Computed values

| Compound | Symmetry | Case | Theory | Result |
|---|---|---|---|---|
| HfMo$_{5}$ | #123 | - | DFT-LDA | N(E) within ~0.2 eV of E$_{F}$ 0.545 states/eV per atom |
| RbAlSe$_{2}$ | #166 | - | DFT (PBEsol) | cell volume per atom 24.7 A^3/atom |
| SrPd2SiP | I4mm | - | LDA (VWN) | N(E) within ~0.2 eV of E$_{F}$ 0.455 states/eV per atom |
| CaOsO$_{4}$ | #88 | - | HSE06 hybrid DFT | calculated VBM–CBM gap 1.91 eV |
| PbSe$_{2}$ | #140 | - | SOGGA | cell volume per atom 25.7 A^3/atom |
| Au7Cu | Fm-3m | - | HSE06 hybrid DFT | bulk modulus B 145 GPa |
| CsAgAlF6 | C2 | on the lattice of RbAgAlF6 | HSE06 hybrid DFT | calculated VBM–CBM gap 0.00 eV |
| MoRu$_{7}$ | #42 | - | HSE06 hybrid DFT | calculated VBM–CBM gap 0.00 eV |